{"formula": "S2 Sn1 Ta1", "sg": "P6₃/mmc, hexagonal", "xc": "DFT-PBE", "density of states within about 0.2 eV of the Fermi level [states/eV per atom]": 0.332}
{"formula": "Rh2O3(II)-type In₂O₃", "case": "+1% (001) biaxial strain", "xc": "DFT-PBE", "mean electron mass [m_e]": 0.12, "experimental value": "unstrained In2O3 (Ia-3): electron mass 0.3 m_e (density-of-states)"}
{"formula": "As1 Ga1 Lu1 P1", "sg": "Pmm2, orthorhombic", "xc": "DFT-PBEsol", "volume [Å³/atom]": 25.5}
{"formula": "PbBi", "sg": "C2/m", "xc": "DFT-r2SCAN", "volume [Å³/atom]": 34.0}
{"formula": "C3 Hf2 Mo2", "sg": "R3m, rhombohedral", "case": "+2% (11-20) biaxial strain", "xc": "PET-MAD-S 1.6 (machine-learned potential)", "volume [Å³/atom]": 12.9}
{"formula": "C8 Cs1", "sg": "P6/mmm, hexagonal", "xc": "PET-OMat-S (machine-learned potential)", "volume [Å³/atom]": 14.8}
{"formula": "BaPbZr2O6", "sg": "Pmm2", "case": "+0.8% uniaxial strain along [001]", "xc": "DFT-PBE", "volume [Å³/atom]": 15.3}
{"formula": "Cd3 S2 Se1", "sg": "P2/m, monoclinic", "xc": "PET-OMat-S (machine-learned potential)", "volume [Å³/atom]": 21.8}
{"formula": "westerveldite (FeAs)", "case": "+1.6% biaxial strain parallel to (001), zero out-of-plane strain", "xc": "DFT-PBEsol", "mean distance to the nearest neighbour [Å]": 2.322, "shortest distance from As to its first shell of neighbours [Å]": 2.322, "longest distance from As to its first shell of neighbours [Å]": 2.474}
{"formula": "Cu1 Mn1 Ni2", "sg": "Cmmm, orthorhombic", "case": "uniaxially strained by +1% along [100]", "xc": "PET-OMat-S (machine-learned potential)", "remark": "doubtful: it relaxed to a cell whose proportions differ from the given one's by over 8%", "energy relative to the unstrained cell [meV/atom]": 0.451, "uniaxial stress, positive in tension [GPa]": 1.212}
{"formula": "O8 Ta1 Ti2 V1", "sg": "Cmm2, orthorhombic", "xc": "PBE+U", "computed band gap [eV]": 0.77}
{"formula": "Ag1 Br2 Cu1", "sg": "R-3m, rhombohedral", "xc": "DFT-PBEsol", "volume [Å³/atom]": 20.4}